compound & case & theory & remark & normal-component kinetic energy of the leaving fragment at 136.15 fs [eV] & normal-component kinetic energy of the leaving fragment at 196.42 fs [eV] & normal-component kinetic energy of the leaving fragment at 253.88 fs [eV] \\
\hline
unterminated amorphous HfO2 & recoil ejection of Hf from the surface, kick along the outward normal to the Hf atom, which has 5 Hf-O bonds to the surface and lies 1.85 Å below the highest atom, 1.19 nm² cell at 0 K, one trajectory after a recoil of 19.41 eV, the departing fragment being the kicked atoms with any ligands that hung on them, less any that have broken away & r2SCAN molecular dynamics & may be off, as the trajectory didn't conserve energy well; a learned potential made the glass & 0.98 & 0.45 & 1.22 \\